Calculated properties

crystal  space group  theory  remark  result
O1 Sc3  R-3c, rhombohedral  GGA-PBEsol  -  enthalpy of formation -1.5 eV/atom
Cu2 Hg1 S1 Se1 Sn1 Te2  Cm, monoclinic  GGA-PBEsol  without LO-TO splitting  highest Γ-point phonon frequency 284 cm-1